Simulation summary

With r²SCAN, we obtain for Cl on C's site next to Ga on Si's site in 4H-SiC (P63mc) (4H polytype, charge +2, on the C site with 4 Si at 1.89 Å and the Si site with 4 C at 1.89 to 1.90 Å) (remark: such values missed their lab check) an initial-state C 1s binding-energy shift from the perfect crystal (mean over 3 atoms 4.1 Å from the defect's centre) of 1.00 eV.
Calculations on Rh_C in C (carbon) (Fd-3m, #227) (in the q = +1 charge state) with r²SCAN (remark: such values missed their lab check; one k-point can split like atoms by about 0.3 eV) yield an initial-state C 1s binding-energy shift from the perfect crystal (mean over 4 atoms 1.8 Å from the defect's centre) of 0.72 eV and an initial-state C 1s binding-energy shift from the perfect crystal (mean over 11 atoms 2.6 Å from the defect's centre) of 0.90 eV.